Calculations on HfTi₃C₄ (Pm-3m, #221) with r2SCAN yield a formation energy of -1.0 eV/atom.
With MACE-MPA-0 (machine-learned potential), we obtain for Ba₃Sr (I4/mmm, #139) a formation energy of 0.0 eV/atom.
With HSE06, we obtain for Na₃BiS₄ (I-42m, #121) a formation energy of -0.7 eV/atom.
Calculations on BiInO₂S (P4mm, #99) with RPA@r2SCAN yield a formation energy of -1.3 eV/atom.
With HSE06, we obtain for NiCo2Al3 (P4/mmm) a formation energy of -0.5 eV/atom.
Calculations on KAgSbCl₆ (C2, #5) with MS1 (remark: doubtful: it includes the strain energy of another functional's geometry) yield a formation energy of -1.0 eV/atom.
Calculations on Sn₂GePb₅ (Cmm2, #35) with PET-OMAD-S (machine-learned potential) yield a formation energy of 0.2 eV/atom.
With r2SCAN, we obtain for CdGa₂GeO₆ (P-3m1, #164) (remark: doubtful: it includes the strain energy of another functional's geometry) a formation energy of -1.7 eV/atom.
With LDA, we obtain for MgSc2Ti (P4/mmm) a formation energy of 0.0 eV/atom.
Calculations on CuHf₂As₃ (P-4m2, #115) with PET-OMat-S (machine-learned potential) yield a formation energy of -0.6 eV/atom.
With LDA, we obtain for Ir₃ZnGa₂ (P4/mmm, #123) (remark: doubtful: it includes the strain energy of another functional's geometry) a formation energy of -0.4 eV/atom.
With HSE06, we obtain for LaY₂TiO (P4/mmm, #123) (remark: doubtful: it includes the strain energy of another functional's geometry) a formation energy of -1.0 eV/atom.
Calculations on In3Ga2P4Sb (Cm) with PBEsol yield a formation energy of -0.2 eV/atom.
Calculations on C₂INO (P-1, #2) with r2SCAN+D3(BJ)-ATM yield a formation energy of 0.0 eV/atom.
Calculations on YSc₂In₃S₆ (C2/m, #12) with LDA (remark: doubtful: it includes the strain energy of another functional's geometry) yield a formation energy of -1.4 eV/atom.
Calculations on NbCoRuSi₂ (I-4m2, #119) with PBEsol yield a formation energy of -0.5 eV/atom.
Calculations on CaB₂C₂ (Pnnm, #58) with revTPSS yield a formation energy of -0.3 eV/atom.
Calculations on SnCSi (P3m1) with r2SCAN yield a formation energy of 0.7 eV/atom.
With PBEsol, we obtain for SrInAlGe2 (P3m1) a formation energy of -0.3 eV/atom.
Calculations on MnPd₂O₆ (P-31m, #162) with r2SCAN+rVV10 yield a formation energy of -1.0 eV/atom.
With PBEsol, we obtain for Al₂B₄AsP₅ (Cm, #8) (remark: doubtful: it relaxed to a cell whose proportions differ from the given one's by over 8%) a formation energy of -0.2 eV/atom.
With LDA, we obtain for In₂ZnSnN₄ (Pm, #6) (remark: doubtful: it includes the strain energy of another functional's geometry) a formation energy of -0.3 eV/atom.
Calculations on WPtNi2 (I-4m2) with LDA yield a formation energy of -0.2 eV/atom.
Calculations on KAlSiO₄ (I-4, #82) with PBEsol yield a formation energy of -2.8 eV/atom. In the lab, KAlSiO4 (kaliophilite) shows a formation enthalpy of -2121.3 kJ/mol (298 K).
With vdW-DF-C09, we obtain for MgW4AlC2 (P-6m2) a formation energy of 0.1 eV/atom.
With r2SCAN+SOC, we obtain for KAuSe (Pnma) a formation energy of -0.8 eV/atom.
With LDA, we obtain for Ga₅N₃As₂ (R3m, #160) (remark: doubtful: it includes the strain energy of another functional's geometry) a formation energy of -0.3 eV/atom.
With MS2, we obtain for Zr₄TiNbN₆ (P3m1, #156) (remark: doubtful: it includes the strain energy of another functional's geometry) a formation energy of -1.7 eV/atom.
Calculations on LaLuH₄ (P4/mmm, #123) (1 + 1 superlattice) with HSE06 (remark: doubtful: it includes the strain energy of another functional's geometry) yield a formation energy of -0.7 eV/atom.
With PBEsol, we obtain for Ta₄Al₃GaB₄ (Cm, #8) (remark: doubtful: it relaxed to a cell whose proportions differ from the given one's by over 8%) a formation energy of -0.5 eV/atom.
Calculations on Ba₅Bi₂OSe (P4/mmm, #123) with PBEsol yield a formation energy of -1.6 eV/atom.
Calculations on Ni₂PtAl₃ (Cmmm, #65) with PBEsol yield a formation energy of -0.8 eV/atom.